Calculated properties

formula & system & method & remark & result \\
\hline
SiH₃-SiH₃ silicon cluster model with its Si-Si bond oxidized by HO₂⁻ in aqueous solution & stepwise oxidation mechanism, +1 explicit H2O, 1 M etchant & DLPNO-CCSD(T)/CBS//B3LYP-D4 plus ωB97M-V/SMD solvation & this method missed its lab check; with so few waters the separated reactants lie too high, so the etchant seems too reactive & Gibbs free energy of the reactant complex relative to the separated reactants at 25 °C 30.6 kJ mol⁻¹; free energy of the intermediate before bond cleavage with respect to the isolated reactants at 25 °C 13.1 kJ mol⁻¹; Gibbs free energy of TS2 (Si–O bond formation, Si–Si and O–O bond cleavage) relative to the separated reactants at 25 °C 30.8 kJ mol⁻¹; ΔG of the product complex vs. separated reactants (25 °C) -515.5 kJ mol⁻¹ \\
aqueous-phase hydrolysis of the Si-O linkage by water in the Si(OH)₂F-OSi(OH)₃ cluster representing SiO₂ & with 1 more explicit water, in pure H2O, adduct-forming associative path & DLPNO-CCSD(T)/CBS//B3LYP-D4 plus ωB97M-V/SMD solvation & this method missed its lab check & Gibbs free energy of the reactant complex relative to the separated reactants at 25 °C 6.1 kJ mol⁻¹; Gibbs free energy of the first transition state (Si-O bond formation) relative to the separated reactants at 25 °C 46.6 kJ mol⁻¹; Gibbs free energy at 25 °C of adduct intermediate Int1 referenced to the infinitely separated reactants 41.6 kJ mol⁻¹; Gibbs energy ΔG at 25 °C of transition state 2 (2 hydrogen transfers) referenced to infinitely separated reactants 87.7 kJ mol⁻¹; Gibbs free energy of the second intermediate (adduct) relative to the separated reactants at 25 °C 62.4 kJ mol⁻¹; ΔG of the product complex vs. separated reactants (25 °C) 31.2 kJ mol⁻¹ \\
aqueous-phase rupture of the Si–O linkage by the OH⁻ ion in hafnium silicate modeled as the cluster SiF₃-OHf(OH)₃ & explicit solvation by 3 further H2O, 1 mol dm⁻³ etchant, by an associative mechanism & ωB97M-V/SMD//B3LYP-D4 & this method missed its lab check; includes the metal's uptake of water; the metal may hold too few waters; forms with a further bridge, which can be much lower, were left out & Gibbs free energy of the reactant complex relative to the separated reactants at 25 °C -91.7 kJ mol⁻¹; G(TS1) − G(separated reactants) for Si–O bond formation with H transfer at 25 °C -73.3 kJ mol⁻¹; Gibbs free energy at 25 °C of adduct intermediate Int1 referenced to the infinitely separated reactants -107.2 kJ mol⁻¹; Gibbs energy ΔG at 25 °C of transition state 2 (2 hydrogen transfers) referenced to infinitely separated reactants -62.9 kJ mol⁻¹; Gibbs free energy of the second intermediate (adduct) relative to the separated reactants at 25 °C -90.9 kJ mol⁻¹; ΔG(TS3) vs. separated reactants (Si–O formation, H transfer, 25 °C) -68.9 kJ mol⁻¹ \\
the aqueous cleavage of the Sc-O bond of Sc(OH)2(H2O)-OSc(OH)2(H2O) (a cluster model of Sc2O3) by HF & 3 further explicit waters, etchant at 1 mol/L, a path on which the metal first binds the new group & ωB97M-V/C-PCM//B3LYP-D4 & this method missed its lab check; includes the metal's uptake of water; the metal may hold too few waters; forms with a further bridge, which can be much lower, were left out & Gibbs free energy of the reactant complex relative to the separated reactants at 25 °C -114.7 kJ mol⁻¹; Gibbs free energy of the first transition state (Sc-F bond formation) relative to the separated reactants at 25 °C -91.8 kJ mol⁻¹; ΔG(separated reactants → intermediate) at 25 °C, with the bond still intact and a new ligand other than water on the metal -151.6 kJ mol⁻¹; ΔG‡(TS2) with respect to the separated reactants for Sc–O bond scission at 25 °C -113.3 kJ mol⁻¹ \\
rupture of the B–O bond of BF₂-OSi(OH)₃ (a molecular model of borosilicate glass) by the H₂PO₄⁻ anion in water & explicit solvation by 3 further H2O, 1 mol dm⁻³ etchant, by an associative mechanism & r2SCAN-D4/SMD//B3LYP-D4 & this method missed its lab check & Gibbs free energy of the reactant complex relative to the separated reactants at 25 °C -10.4 kJ mol⁻¹; G_rel of the intermediate (adduct, 25 °C, separated reactants as reference) -65.3 kJ mol⁻¹; ΔG of the product complex vs. separated reactants (25 °C) -65.6 kJ mol⁻¹ \\
aqueous-phase hydrolysis of the W-O linkage by water in the WO₂(OH)-OWO₂OH cluster representing WO₃ & hydrolytic cleavage in neat water with 4 additional explicit waters & PBE0-D3(BJ)/SMD//B3LYP-D4 & this method missed its lab check; includes the metal's uptake of water; the metal may hold too few waters; forms with a further bridge, which can be much lower, were left out & Gibbs free energy of the reactant complex relative to the separated reactants at 25 °C -36.7 kJ mol⁻¹; Gibbs free energy of activation for W–O bond cleavage at 25 °C relative to the separated reactants 6.2 kJ mol⁻¹; ΔG of the product complex vs. separated reactants (25 °C) -7.6 kJ mol⁻¹ \\
the aqueous cleavage of the Ge-O bond of Ge(GeH3)2(OH)-OGeH3 (a cluster model of germanium's native oxide) by OH⁻ & 3 further explicit waters, etchant at 1 mol/L, associative path & r2SCAN-D4/SMD//B3LYP-D4 & this method missed its lab check & Gibbs free energy of the reactant complex relative to the separated reactants at 25 °C 5.2 kJ mol⁻¹; G(TS1) − G(separated reactants) for Ge–O bond formation with H transfer at 25 °C 33.3 kJ mol⁻¹; G_rel of the intermediate (adduct, 25 °C, separated reactants as reference) 22.2 kJ mol⁻¹; ΔG‡(TS2) with respect to the separated reactants for Ge–O bond scission at 25 °C 28.8 kJ mol⁻¹; ΔG of the product complex vs. separated reactants (25 °C) 4.3 kJ mol⁻¹ \\
the aqueous cleavage of the Si-Si bond of SiH3-SiH3 (a cluster model of silicon) by OH⁻ & no further explicit waters, etchant at 1 mol/L, associative path & r2SCAN-D4/SMD//B3LYP-D4 & this method missed its lab check; with so few waters the separated reactants lie too high, so the etchant seems too reactive & Gibbs free energy of the reactant complex relative to the separated reactants at 25 °C 13.2 kJ mol⁻¹; Gibbs free energy at 25 °C of adduct intermediate Int1 referenced to the infinitely separated reactants -21.8 kJ mol⁻¹; Gibbs free energy of the second intermediate (bond cleaved, new group on the central atom) relative to the separated reactants at 25 °C -36.9 kJ mol⁻¹; G_rel of the 3rd TS (H transfer, T = 25 °C, zero at separated reactants) -38.4 kJ mol⁻¹; ΔG of the product complex vs. separated reactants (25 °C) -98.8 kJ mol⁻¹ \\
H₃O⁺-driven hydrolytic Si–O bond breaking in aqueous solution for Si(CH₂OH)(OH)₂–OSiH₃, a cluster model of a low-k film or silane monolayer & explicit solvation by 3 further H2O, 1 mol dm⁻³ etchant, by an associative mechanism & ωB97M-V/C-PCM//B3LYP-D4 & this method missed its lab check; probably too high, as the hydronium must stay beside the bond & Gibbs free energy of the reactant complex relative to the separated reactants at 25 °C 22.7 kJ mol⁻¹; G_rel of the intermediate (adduct, 25 °C, separated reactants as reference) 75.3 kJ mol⁻¹; ΔG of the product complex vs. separated reactants (25 °C) 55.9 kJ mol⁻¹ \\
aqueous etch step in which HF₂⁻ breaks the Si-O bond of the Si(C₂H₅)(CH₃)₂-OSiH₃ cluster (a model for a silylated oxide or low-k layer) & explicit solvation by 3 further H2O, 1 mol dm⁻³ etchant, by an associative mechanism & r2SCAN-D4/SMD//B3LYP-D4 & this method missed its lab check & Gibbs free energy of the reactant complex relative to the separated reactants at 25 °C 23.9 kJ mol⁻¹; Gibbs free energy of the first transition state (Si-F bond formation) relative to the separated reactants at 25 °C 89.2 kJ mol⁻¹; G_rel of the intermediate (adduct, 25 °C, separated reactants as reference) 80.2 kJ mol⁻¹; Gibbs free energy ΔG at 25 °C of the second transition state, in which the Si–O bond breaks and H is transferred, referenced to infinitely separated reactants 82.4 kJ mol⁻¹; ΔG of the product complex vs. separated reactants (25 °C) 22.6 kJ mol⁻¹ \\
rupture of the Si–N linkage of Si(OH)₃–NHSiH₃ (a molecular model of silicon nitride) on reaction with the F⁻ ion in water & explicit solvation by 4 further H2O, 1 mol dm⁻³ etchant, by an associative mechanism & LC-ωPBE-D3(BJ)/SMD//B3LYP-D4 & this method missed its lab check & Gibbs free energy of the reactant complex relative to the separated reactants at 25 °C 17.8 kJ mol⁻¹; Gibbs free energy of the first transition state (Si-F bond formation) relative to the separated reactants at 25 °C 46.5 kJ mol⁻¹; Gibbs free energy at 25 °C of adduct intermediate Int1 referenced to the infinitely separated reactants 33.2 kJ mol⁻¹; ΔG of TS2 vs. separated reactants (H transfer, 25 °C) 61.6 kJ mol⁻¹; Gibbs free energy of the second intermediate (adduct) relative to the separated reactants at 25 °C 51.6 kJ mol⁻¹; relative Gibbs energy of intermediate 3 (adduct, 25 °C, separated reactants = 0) 35.9 kJ mol⁻¹ \\
Si-Si scission of SiH₂(NH₂)-SiH₃ by OH⁻, aqueous phase, Si-rich SiN_x cluster model & explicit solvation by 3 further H2O, 1 mol dm⁻³ etchant, by an associative mechanism & LC-ωPBE-D3(BJ)/SMD//B3LYP-D4 & this method missed its lab check & Gibbs free energy of the reactant complex relative to the separated reactants at 25 °C 29.5 kJ mol⁻¹; G(TS1) − G(separated reactants) for Si–O bond formation with H transfer at 25 °C 40.4 kJ mol⁻¹; Gibbs free energy at 25 °C of adduct intermediate Int1 referenced to the infinitely separated reactants 22.1 kJ mol⁻¹; Gibbs free energy of TS2 (Si–Si bond cleavage) relative to the separated reactants at 25 °C 46.3 kJ mol⁻¹; Gibbs free energy of the second intermediate (bond cleaved, new group on the central atom) relative to the separated reactants at 25 °C 18.1 kJ mol⁻¹; G_rel of the 3rd TS (H transfer, T = 25 °C, zero at separated reactants) 20.2 kJ mol⁻¹ \\